* tetragonal Co2NiGa2 in I4/mmm: r2SCAN+rVV10 heat of formation -0.20 eV/atom
* triclinic Fe21Ti9O40 in P1: r2SCAN+U heat of formation -2.19 eV/atom
* MgTi2VN4 in P2/c: DFT-r2SCAN heat of formation -1.61 eV/atom
* monoclinic YCrNbO7 in P21/c: r2SCAN+rVV10 heat of formation -2.77 eV/atom